Computed values

At the HISS level, a Ga vacancy with added H near the interface of Al2O3 on GaN(0001) (0.8 Å into the GaN from interface 1, the Ga face, (0001), of GaN against Al2O3) (remark: one site in one model; includes a wider rearrangement of the stack; the same calculation in HSE06 missed its lab check) shows a thermodynamic charge-state transition energy (+4/+3) from the valence band top of GaN of 1.09 eV, a thermodynamic charge-state transition energy (+3/+2) from the valence band top of GaN of 1.52 eV and a thermodynamic charge-state transition energy (+2/-1) from the valence band top of GaN of 1.82 eV.
At the HISS level, a Si dangling bond with three N back-bonds and added SH near the Si$_{3}$N$_{4}$ interface on the polar faces of GaN (GaN(000$\bar{1}$)/a-Si$_{3}$N$_{4}$, N face, interface 2, distance 5.1 Å into a-Si$_{3}$N$_{4}$) (remark: one site in one model; a metastable level in HSE06; a lower structure may be missing; the defect moves or rebonds away from this site; the carrier is trapped on other atoms nearby; the same calculation in HSE06 missed its lab check) shows a thermodynamic charge-state transition energy (+1/0) from the valence band top of GaN of 1.50 eV.
At the r2SCAN level, H_i near the Al$_{2}$SiO$_{5}$/GaN(0001) interface (5.0 Å into amorphous Al$_{2}$SiO$_{5}$ from interface 1, Ga face (0001) of GaN against Al$_{2}$SiO$_{5}$, bonded to 1 O at charge +1 and to 1 Si at charge -1) (remark: one site in one model; a metastable level in HSE06; the H stays a proton, with its electrons on the stack's own atoms; the same calculation in HSE06 missed its lab check) shows a thermodynamic charge-state transition energy (0/-1) from the valence band top of GaN of 0.58 eV.
According to TASK, Ga vacancy near the interface of coherently strained Al$_{0.25}$Ga$_{0.75}$N on GaN(0001) (1.0-Å depth in Al$_{0.25}$Ga$_{0.75}$N relative to interface 2, where Al$_{0.25}$Ga$_{0.75}$N meets the (000$\bar{1}$) N-face of GaN, 4 bonds to N) (remark: one site in one model; a metastable level in HSE06; the defect moves or rebonds away from this site; not converged with the cell's size; the same calculation in HSE06 missed its lab check) has a thermodynamic charge-state transition energy (+3/+2) from the valence band top of GaN of 0.50 eV.
At the HISS level, interstitial H near the interface of SiO2 on GaN(1-100) (1.9 Å into the amorphous SiO2 from interface 2, bonded to 1 O at charge +1, bonded to 1 Si at charge -1) (remark: one site in one model; its depth differs with its charge; the same calculation in HSE06 missed its lab check) shows a thermodynamic charge-state transition energy (+1/-1) from the valence band top of GaN of 3.52 eV.
According to TASK, a Ga vacancy near the HfO$_{2}$/GaN(0001) interface (1.6 Å into the GaN from interface 2 (N-face (000$\bar{1}$) GaN against HfO$_{2}$), site bonded to 4 N) (remark: one site in one model; includes a wider rearrangement of the stack; not converged with the cell's size; the same calculation in HSE06 missed its lab check) has a thermodynamic charge-state transition energy (+2/+1) from the valence band top of GaN of 1.17 eV, a thermodynamic charge-state transition energy (+1/0) from the valence band top of GaN of 1.56 eV, a thermodynamic charge-state transition energy (0/-1) from the valence band top of GaN of 1.92 eV and a thermodynamic charge-state transition energy (-1/-3) from the valence band top of GaN of 1.80 eV.
According to HSE06, Ga vacancy near the interface of coherently strained Al$_{0.5}$Ga$_{0.5}$N on GaN(0001) (4.1 Å into Al$_{0.5}$Ga$_{0.5}$N from interface 1, Ga-face (0001) GaN against Al$_{0.5}$Ga$_{0.5}$N, site bonded to 4 N) (remark: one site in one model; a metastable level; the defect moves or rebonds away from this site; a broken-symmetry spin state; this method missed its lab check) has a thermodynamic charge-state transition energy (+2/+1) from the valence band top of GaN of 0.36 eV, a depth of the (+2/+1) level below the GaN conduction band minimum of 2.85 eV, a thermodynamic charge-state transition energy (+2/+1) from the valence band top of Al$_{0.5}$Ga$_{0.5}$N of 0.63 eV and a depth of the (+2/+1) level below the Al$_{0.5}$Ga$_{0.5}$N conduction band minimum of 3.52 eV.